{"compound": "substitutional tungsten impurity at the Σ5 (310)[001] symmetric tilt grain boundary in face-centered cubic copper", "system": "one W atom per 0.20 nm² of boundary, pulled along its normal at 0 K with the lateral lattice held, 40-site bicrystal 3.6 Å across at its narrowest with boundaries 12 Å apart", "method": "r²SCAN", "remark": "not checked against measurements; usually a few % past an instability", "ideal tensile strength (the highest normal stress) [GPa]": 21.9}